Simulation summary

Calculations on an intermediate of the gas-phase ligand exchange NbCp(CO)4 + AlCl3 → NbCl(CO)4 + AlCpCl2 (singlet spin state, old bonds retained alongside the new) with PBE0-D3(BJ)//ωB97X-D3(BJ) (remark: not checked against measurements) yield a ΔH_298 with respect to the isolated reactants of -0.2 kJ/mol.
Calculations on the entrance-channel complex of the gas-phase Ga(C2H5)F2 + HF → GaF3 + C2H6 protolysis (multiplicity = 1) with ωB97M-V//ωB97X-D3(BJ) (remark: not checked against measurements) yield a ΔH_298 with respect to the isolated reactants of -47.8 kJ/mol.
With r2SCAN-D4//ωB97X-D3(BJ), we obtain for the product-side complex in the gas-phase protolytic ligand exchange Ir(CH3O)F5 + CH3OH → Ir(CH3O)2F4 + HF (spin quartet) (remark: not checked against measurements; strong spin-orbit coupling is left out) a ΔH_298 with respect to the isolated reactants of -73.2 kJ/mol.
Calculations on an intermediate complex in the gas-phase oxidative addition reaction of RhCl3 with GeH4 yielding RhH(GeH3)Cl3 (singlet spin state, old bonds retained alongside the new) with r2SCAN-D4//ωB97X-D3(BJ) (remark: not checked against measurements; a ground state's spin is unsure) yield a ΔH_298 with respect to the isolated reactants of -58.7 kJ/mol.
With ωB97M-V//ωB97X-D3(BJ), we obtain for the product complex of the vapor-phase ligand redistribution SiF3CH2CH3 + Zn(C2H5)2 → SiF2(CH2CH3)2 + Zn(C2H5)F (multiplicity = 1) (remark: not checked against measurements) a ΔH_298 with respect to the isolated reactants of -5.7 kJ/mol.
With r2SCAN-D4//ωB97X-D3(BJ), we obtain for the reactant complex of the gas-phase ligand exchange NiCl2 + Si(CH3)3(N(CH3)2) → Ni(N(CH3)2)Cl + SiCl(CH3)3 (triplet spin state) (remark: not checked against measurements) a ΔH_298 with respect to the isolated reactants of -132.2 kJ/mol.
Calculations on the entrance-channel complex of the gas-phase Ti(OH)3Cl + H2O → Ti(OH)4 + HCl protolysis (multiplicity = 1) with ωB97M-V//ωB97X-D3(BJ) (remark: not checked against measurements) yield a ΔH_298 with respect to the isolated reactants of -37.1 kJ/mol.
Calculations on the product complex of the gas-phase protolysis IrF6 + CH3C(O)OH → Ir(CH3C(O)O)F5 + HF (quartet) with PW6B95-D3(BJ)//ωB97X-D3(BJ) (remark: not checked against measurements; strong spin-orbit coupling is left out) yield a ΔH_298 with respect to the isolated reactants of -5.3 kJ/mol.
Calculations on the reactant complex of the gas-phase ligand exchange PtCl2(CO)2 + Ga(CH3)3 → Pt(CH3)Cl(CO)2 + Ga(CH3)2Cl (singlet) with r2SCAN-D4//ωB97X-D3(BJ) (remark: not checked against measurements) yield a ΔH_298 with respect to the isolated reactants of -31.2 kJ/mol.
Calculations on the reactant complex of the gas-phase abstraction Mo(PhEt)2 + CH3 → Mo(cyclo[C(CHCH3)CHCHCHCHCH])(PhEt) + CH4 (doublet; PhEt: ethylbenzene) with r2SCAN-D4//ωB97X-D3(BJ) (remark: not checked against measurements) yield a ΔH_298 with respect to the isolated reactants of -4.3 kJ/mol.
Calculations on an intermediate in the gas-phase ligand-exchange reaction IrCl3 + AlI3 → IrCl2I + AlClI2 (multiplicity = 3, bonds present: both old and new) with ωB97M-V//ωB97X-D3(BJ) (remark: not checked against measurements; strong spin-orbit coupling is left out) yield a ΔH_298 with respect to the isolated reactants of -188.8 kJ/mol.
Calculations on the reactant complex (RC) of the oxidative addition CuI(g) + CH3OH(g) → CuH(CH3O)I(g) (multiplicity = 1) with r2SCAN-D4//ωB97X-D3(BJ) (remark: not checked against measurements) yield a ΔH_298 with respect to the isolated reactants of -121.2 kJ/mol.
With PW6B95-D3(BJ)//ωB97X-D3(BJ), we obtain for the entrance-channel complex of the gas-phase NbF5 + CH3SH → Nb(CH3S)F4 + HF protolysis (multiplicity = 1) (remark: not checked against measurements) a ΔH_298 with respect to the isolated reactants of -68.0 kJ/mol.
Calculations on the reactant complex of the gas-phase protolysis W(NH2)2Br3 + NH3 → W(NH2)3Br2 + HBr (doublet) with ωB97M-V//ωB97X-D3(BJ) (remark: not checked against measurements; strong spin-orbit coupling is left out) yield a ΔH_298 with respect to the isolated reactants of -105.1 kJ/mol.
With r2SCAN-D4//ωB97X-D3(BJ), we obtain for the reactant complex of the gas-phase oxidative addition Rh(C2H4)(acac) + CH4 → RhH(C2H4)(acac)(CH3) (singlet; acac: acetylacetonate) (remark: not checked against measurements) a ΔH_298 with respect to the isolated reactants of -58.8 kJ/mol.
With r2SCAN-D4//ωB97X-D3(BJ), we obtain for an intermediate of the gas-phase protolysis PtF5I + HI → PtF4I2 + HF (triplet, whose only reacting bonds are the old Pt-F and the new H-F) (remark: not checked against measurements; strong spin-orbit coupling is left out) a ΔH_298 with respect to the isolated reactants of -134.4 kJ/mol.